Calculated properties

Within r²SCAN+rVV10, initially bare a-InGaZnO<sub>4</sub> after replacement of 6.0 O/nm² with Cl (2 Cl per O replaced) (surface unit cell of 1.16 nm²) (remark: a rebuilt layer, which a real surface needn't reach; from a provisional projection; one patch of a glass that a learned potential made) is found to have an average Zn-O back-bond ICOHP after surface modification (unbroken bonds, surface Zn with 2 added Cl) of -1.69 eV.